Computed values

intermetallic Mg₁₁YCu (space group C2/m), Li_Mg (next to 1 Cu, 9 Mg and 2 Y), 9.09% Li by LDA => electronic density of states near the Fermi level (within about 0.4 eV) 0.513 states/eV per atom
intermetallic Sc₂HfRu₃ (101) (space group P4/mmm), 9.1 Å film by rev-vdW-DF2 => electron work function 3.9 eV
Sr5Ag3 (space group Fmmm), neutral Sr vacancy (4-fold site), 32-atom cell, Sr-rich by r2SCAN+D3(BJ) => defect formation enthalpy ΔH_f 0.9 eV
intermetallic Ta₃W₅ (110) (space group P4/mmm), 4.5 Å film by HISS => electronic density of states near the Fermi level (within about 0.2 eV) 1.074 states/eV per atom
LiSr3Ru2O9 (space group P-3), neutral Sr vacancy (site 1 of 2), 45-atom cell, from the pure elements by GGA-PBEsol => defect formation enthalpy ΔH_f 6.7 eV
intermetallic Hf₅Fe₄Pd (101) (space group P4/mmm), 9.1 Å film by HSE12s => net magnetic moment μ 0.6 μB per atom
intermetallic MgSc₂Al₉ (space group P4/mmm), W_Sc, 1 in 8 by SOGGA11 => electronic density of states near the Fermi level (within about 0.4 eV) 0.397 states/eV per atom
CdHg₄Se₃Te₂ (space group C2), Bi_Se (site 1 of 3), 1 in 9 by BEEF-vdW (remark: doubtful: it includes the strain energy of another functional's geometry) => substitutional energy 1.3 eV
SnGe₂Si₃N₈ (space group Imm2), O_N (next to 2 Ge and 2 Si), 1 in 16 by MS2 (remark: doubtful: it includes the strain energy of another functional's geometry) => substitutional energy -0.7 eV
intermetallic NbRhPtCu (space group I-4m2), Fe_Rh, 1 in 8 by GGA-PBEsol => substitutional energy 1.1 eV
tantalum niobium titanium carbide TaNb₄Ti₂C₇ (space group R-3m) by GGA-PBEsol => B_0 306 GPa
Ti2NbCo (space group P4/mmm), (110) surface, 6.4 Å film by r²SCAN => computed band gap 0.0 eV
Sn2OFBr (space group Cmme) by HSE => unit-cell parameter a 5.684 Å, lattice parameter b 12.65 Å, cell length c 5.742 Å, density ρ 5.667 g cm⁻³, mean nearest-neighbour (NN) spacing 2.488 Å, shortest interatomic distance 2.254 Å
WPt2Ni2 (space group C2/m), neutral H interstitial, 30-atom cell by r²SCAN => electronic density of states near the Fermi level (within about 0.4 eV) 0.752 states/eV per atom
tantalum niobium nitride TaNbN (space group P2₁/m), (001) face, 10.8 Å film by PET-OMAD-S (machine-learned potential) => E_surf 2.7 J/m2
intermetallic Ir₂Ni₃Cu₃Al₈ (space group P4mm), Zn_Cu (next to 8 Al, 1 Cu and 5 Ir), 1 in 6 by HISS => electronic density of states near the Fermi level (within about 0.4 eV) 0.241 states/eV per atom